a cubic Cs$_2$TeCl$_6$ (110)/orthorhombic RbO (001) heterostructure was studied in r²SCAN+rVV10 with HSE06 band edges, where its VBM of Cs$_2$TeCl$_6$ relative to RbO equals -1.07 eV and its CBM of Cs$_2$TeCl$_6$ relative to RbO equals -1.38 eV.

the MoSeS/BiOBr vdW heterojunction was studied in HSE06 with r²SCAN's spin-orbit shift, where its calculated E$_g$(BiOBr) equals 3.083 eV and its calculated E$_g$(MoSeS) equals 1.938 eV.

Within a dielectric-dependent hybrid + spin-orbit coupling, the interface of β-(Al$_{0.375}$Ga$_{0.625}$)$_2$O$_3$ with β-(In$_{0.125}$Ga$_{0.875}$)$_2$O$_3$, strained to β-Al$_{0.75}$In$_{0.25}$GaO$_3$ ($\bar{2}$01) (remark: this method failed a lab check: barrier for holes) is found to have a VBM of β-(Al0.375Ga0.625)2O3 relative to β-(In0.125Ga0.875)2O3 of -0.232 eV.

P-3m1 Pr2O3(0001) on P-4m2 HgCdTe2(001) [zincblende (100)] was studied in r²SCAN+rVV10, where its work of interfacial separation equals 0.36 J m⁻², its shortest interatomic distance across the interface equals 2.53 angstrom and its interface dipole potential equals -0.31 eV.

the rhombohedral Ti$_2$O$_3$ (01$\bar{1}$2)/cubic HfO$_2$ (110) interface was studied in r²SCAN+rVV10 with HSE06 band edges (remark: this method failed a lab check: a barrier's change between two metals on one substrate), where its electron barrier height equals 1.20 eV and its hole barrier height equals 4.23 eV.

Within r2SCAN, a-HfSiO$_4$ with a crystalline NbZrC$_2$ metal gate, with 4.5 O/nm² at the interface (remark: a learned potential made the glass; this method failed its lab check) is found to have an effective work function of 4.000 eV.

SrF$_2$ (110) (fluorite structure) covered by In (101) was studied in r²SCAN+rVV10 with HSE06 band edges, where its electron barrier height equals 3.23 eV.

Within r²SCAN+rVV10 with HSE06 band edges, the cubic Laves phase MgCu$_2$ (100)/tetragonal ZnSiAs$_2$ (100) interface (remark: this method failed a lab check: a barrier's change between two metals on one substrate) is found to have an electron barrier height of 1.08 eV and a hole barrier height of 0.61 eV.

body-centered cubic Ta (110) grown on hexagonal Mg (0001) was studied in r²SCAN+rVV10, where its work of interfacial separation equals 2.75 J m⁻², its shortest interatomic distance across the interface equals 2.95 angstrom and its junction contact potential equals 1.02 eV.

Within r²SCAN+rVV10 with HSE06 band edges, a HfO$_2$ (010) [Pbca]/B2 TlCl (110) heterostructure is found to have a VBM of HfO$_2$ relative to TlCl of -1.62 eV and a CBM of HfO$_2$ relative to TlCl of 2.13 eV.

Within HSE06, H_i at the CoSi$_2$(111)/Si(111) interface, type B (1.95×10¹⁴ atoms/cm²) (remark: the contact is strongly strained; a lone dopant may differ; an idealized interface; the same calculation in r2SCAN failed its lab check) is found to have an energy of an interstitial in bulk Si relative to the main interface site of 1.44 eV, an energy difference, interfacial interstitial minus principal interface site of 0.00 eV and an interstitial energy in the CoSi$_2$ interior with respect to the main interface site of 0.44 eV.

an orthorhombic perovskite YScO$_3$ (001)/orthorhombic LaInO$_3$ (100) heterostructure was studied in r²SCAN+rVV10 with HSE06 band edges, where its VBM of YScO$_3$ relative to LaInO$_3$ equals -0.26 eV and its CBM of YScO$_3$ relative to LaInO$_3$ equals 1.69 eV.

a cubic KZnF$_3$ (110)/orthorhombic Rh$_2$S$_3$ (100) heterostructure was studied in r²SCAN+rVV10 with HSE06 band edges, where its VBM of KZnF$_3$ relative to Rh$_2$S$_3$ equals -3.67 eV and its CBM of KZnF$_3$ relative to Rh$_2$S$_3$ equals 1.56 eV.

Within r²SCAN with HSE06 band edges, a-ZrO$_2$ with a Zr$_3$Mn metal gate (remark: a learned potential made the glass; doubtful) is found to have a hole barrier height of 4.23 eV.

Sc3Si5 on Si(110), with segregated Sn was studied in r²SCAN with HSE06 band edges (remark: this method failed its lab check), where its electron barrier height equals 0.64 eV and its hole barrier height equals 0.48 eV.

Within r²SCAN with HSE06 band edges, PdTe/Ge (111) (remark: this method failed its lab check) is found to have an electron barrier height of 0.71 eV and a hole barrier height of -0.06 eV.